DFT results

r²SCAN predicts that NaCrF₆ (001) (space group Fm-3m, cubic) (4.1 Å film) has a valence band maximum below the vacuum level of 8.06 eV.
SCAN+rVV10 gives KNaCdSnS₄ (100) (space group I-4, tetragonal) (7.0 Å film) a valence band maximum below the vacuum level of 6.16 eV.
HSE gives the (010) surface of InAl4P2As3 (space group Cm) (6.0 Å film) a valence band maximum below the vacuum level of 5.88 eV.
rev-vdW-DF2 predicts that Al₂AsBi (110) (space group I-42d, tetragonal) (10.6 Å film) has a valence band maximum below the vacuum level of 4.95 eV.
HISS gives RbCuO₂ (100) (space group Cmcm, orthorhombic) (9.7 Å film) a valence band maximum below the vacuum level of 5.38 eV.
r²SCAN gives In₂MnZr₂Se₆ (110) (space group C2/m, monoclinic) (10.9 Å film) a valence band maximum below the vacuum level of 5.13 eV.
SOGGA gives the (11-20) surface of K3LaBr6 (space group R-3) (12.4 Å film) a valence band maximum below the vacuum level of 6.07 eV.
GGA-PBEsol gives a two-dimensional (2D) nanosheet of CaI₂ (space group R-3m, rhombohedral) (2 layers) a valence band maximum below the vacuum level of 6.73 eV.
MS-PBEl predicts that a (110) thin film of LiCl (about 12 Å thick, with Ag for the outermost Li) has a valence band maximum below the vacuum level of 5.95 eV.
r²SCAN gives α-GaF₃ (10-10) (5.8 Å film) a valence band maximum below the vacuum level of 10.29 eV.
rVV10 gives a two-dimensional (2D) nanosheet of Cu₂TeBr₆ (space group R-3, rhombohedral) (2 layers) a valence band maximum below the vacuum level of 5.96 eV.
r2SCAN+D3(BJ) predicts that K₃Cl₂I (11-20) (space group P-3m1, trigonal) (11.4 Å film) has a valence band maximum below the vacuum level of 5.46 eV.
BLYP gives K₃VO₄ (100) (space group I-42m, tetragonal) (13.9 Å film) a valence band maximum below the vacuum level of 4.16 eV.
GGA-PBEsol gives a two-dimensional (2D) nanosheet of ordered PtS₀.₅Se₁.₅ (remark: doubtful) a valence band maximum below the vacuum level of 5.94 eV.
GGA-PBEsol predicts that MgNb₂S₄ (100) (space group Pnnm, orthorhombic) (5.7 Å film) has a valence band maximum below the vacuum level of 4.21 eV.
optB88-vdW predicts that ordered PbS₀.₅Se₀.₅ (110) (space group I4₁/amd, tetragonal) (4.2 Å film) has a valence band maximum below the vacuum level of 4.83 eV.
HSE06+D3 gives a two-dimensional (2D) nanosheet of InGeS₃ (space group P-31m, trigonal) (1 layer) a valence band maximum below the vacuum level of 6.88 eV.
HSE06+D3(BJ) predicts that a two-dimensional (2D) nanosheet of Zr₃S₂Se₄ (space group C2/m, monoclinic) (1 layer) has a valence band maximum below the vacuum level of 6.34 eV.
N12-SX gives CsBeBr₃ (010) (space group Cmc2₁, orthorhombic) (7.1 Å film) a valence band maximum below the vacuum level of 6.98 eV.
HSE predicts that BaCaCdAs₂ (100) (space group Cmc2₁, orthorhombic) (8.8 Å film) has a valence band maximum below the vacuum level of 4.01 eV.
HISS predicts that HfO₂ (110) (space group Pca2₁, orthorhombic) (10.9 Å film) has a valence band maximum below the vacuum level of 7.20 eV.
HSE gives HfVO₄ (001) (space group P2₁/c, monoclinic) (14.6 Å film) a valence band maximum below the vacuum level of 5.26 eV.
GGA-PBEsol gives K₂PdF₃Br (010) (space group Amm2, orthorhombic) (9.9 Å film) a valence band maximum below the vacuum level of 5.09 eV.
HSE predicts that the (100) surface of Zn3Sb2 (space group P-1) (12.7 Å film) has a valence band maximum below the vacuum level of 4.69 eV.